First-principles data

Formula	Space group	System	Functional	Remark	Result	observed
nickel selenide	P42/mnm, #136	-	HSE06	-	mean density of states in a window of roughly ±0.2 eV centred on EF 0.537 states/eV per atom	-
Ag1 Cu1 Ge1 Hg1 Te4	I-4, #82	neutral Ge on the Ag site, 32-atom cell, from the pure elements	LDA	doubtful: it includes the strain energy of another functional's geometry	defect formation enthalpy ΔHf 0.94 eV	-
Al1 La2 Pt4 Zn3	P-4m2, #115	neutral Zn on the La site, 30-atom cell	PBEsol	-	mean density of states in a window of roughly ±0.4 eV centred on EF 0.494 states/eV per atom	-
MgLaCd	Cmcm	-	PET-OMat-S (machine-learned potential)	-	V/N 26.9 Å3/atom	-
Hf2ZrS2Se4	C2/m	sheet, 1 layer	HSE06+D3	-	average nearest-neighbor distance 2.607 Å; vertical height h between the lowest and highest atoms 3.184 Å; lattice parameter a 3.715 Å; unit-cell parameter b 19.29 Å	-
Al1 Ca1 Zn3	I4mm, #107	(100) slab, 6.2 Å film	HSE06	-	calculated Eg 0.00 eV	-
InGa4Al2As7	R3m	neutral As vacancy (site 2 of 7), 42-atom cell, from the pure elements	PET-OMat-S+D3(BJ) (machine-learned potential)	-	defect formation enthalpy ΔHf 3.61 eV	-
Bi2 Br1 I1 O2	P4mm, #99	freestanding sheet, 1 layer	HSE06+D3(BJ)	doubtful: it includes the strain energy of another functional's geometry	ΔHf -1.13 eV/atom	-
cadmium telluride	Pmmn, #59	(001) slab, 13.8 Å film	PBEsol+D3	-	work function φ 4.35 eV	CdTe (F-43m): work function = 5.5 eV (p-type, approximate)
Mg3 Si2	P4/mbm, #127	neutral Kr interstitial defect, 40-atom cell	SCAN+rVV10	-	mean density of states in a window of roughly ±0.4 eV centred on EF 0.270 states/eV per atom	-
Ba1 Cr2 K2 O8	R-3m, #166	-	r2SCAN	-	lattice parameter a 5.707 Å; c 21.56 Å	-
Ni1 Ru4 Y5	P4/mmm, #123	(110) slab, 4.8 Å film	r2SCAN	doubtful	mean density of states in a window of roughly ±0.2 eV centred on EF 0.628 states/eV per atom	-
Cr1 Mo2 W1	P4/mmm, #123	substitutional vanadium impurity at the Cr site, 1 in 8	r2SCAN+rVV10	-	mean density of states in a window of roughly ±0.4 eV centred on EF 0.585 states/eV per atom	-
Mg2GeO4	Fddd	(001) surface, 8.1 Å film	r2SCAN	-	E_vac − E_VBM 6.95 eV	-
LaAgO	P4/nmm	(100) surface, 6.0 Å film	r2SCAN	-	electron affinity χ 2.06 eV	-
Co1 Ge2 Hf2	P4/mbm, #127	(100) slab, 9.3 Å film	PBEsol	-	work function φ 3.88 eV	-
Ru1 Si2 Ti2	-	(100) slab, about 9 Å thick (on the ordered crystal's own axes), with Hf for the outermost Ti	r2SCAN	-	mean density of states in a window of roughly ±0.2 eV centred on EF 0.553 states/eV per atom	-
Hf2 N7 Nb3 Zr2	C2/m, #12	(001) slab, 14.0 Å film	r2SCAN	-	average nearest-neighbor distance 2.138 Å; film thickness t from the outermost nuclear positions 12.98 Å; shortest nearest-neighbor distance 2.023 Å	-
C5 Nb1 Zr4	R-3m, #166	-	mBEEF	doubtful: it includes the strain energy of another functional's geometry	ΔHf -0.91 eV/atom	-
Ga1 Ni3 Pt4	I4/mmm, #139	(100) slab, 3.8 Å film	r2SCAN	-	work function φ 5.10 eV	-
Al3 Sb3 Ti10	P-62m, #189	substitutional As impurity at the Sb site, 1 in 6	PBEsol	-	mean density of states in a window of roughly ±0.4 eV centred on EF 0.856 states/eV per atom	-
Ge2 Ru3 Sc3 Si1	P-62m, #189	(10-10) slab, 6.0 Å film	r2SCAN	-	average nearest-neighbor distance 2.536 Å; film thickness t from the outermost nuclear positions 4.542 Å; shortest nearest-neighbor distance 2.374 Å	-
In5Ga3Se5S3	P3m1	-	rVV10	-	bulk modulus K 30 GPa	-
Ba4 Li1 O12 Ta3	Im-3m, #229	neutral Li on the Ta site, 40-atom cell	HISS	doubtful	calculated largest energy gap near the Fermi level 1.747 eV	-
Ru4 Ti5 W1	P4/mmm, #123	(101) slab, 9.0 Å film	PBEsol	-	mean density of states in a window of roughly ±0.2 eV centred on EF 0.657 states/eV per atom	-
Al4 Ir2 Ni1 Ru1	P4mm, #99	-	PBEsol	-	lowest zone-center optical phonon frequency (negative if imaginary) 86.54 1/cm	-
Au5 Co1	-	(101) slab, about 11 Å thick ({331} on the underlying cubic axes)	HSE12	-	work function φ 4.87 eV	-
Hf1 K2 Li2 Se4	C2/m, #12	(010) slab, 8.0 Å film	PBEsol	-	E_vac − E_VBM 4.33 eV	-
O9 Sc4 Sr3	R3, #146	-	RS-DDH	-	calculated largest energy gap near the Fermi level 5.789 eV; calculated gap between the highest occupied and lowest unoccupied levels 5.789 eV	-
Al1 Bi1 O3	Pcca, #54	(001) slab, 14.7 Å film	MACE-MPA-0 (machine-learned potential)	-	E_surf 1.33 J m⁻²	-
Ir1 La1 Y1 Zn1	F-43m, #216	substitutional Lu impurity at the La site, 1 in 8	PBEsol	-	lattice parameter a 7.023 Å; ⟨d⟩ from the doped site to its 8 NNs 2.911 Å; volumetric strain based on volume per atom -1.357 %	-
Ca1 Cu1 O2	P4/mmm, #123	neutral O self-interstitial, 32-atom cell, from the pure elements	r2SCAN	-	defect formation enthalpy ΔHf 0.89 eV	-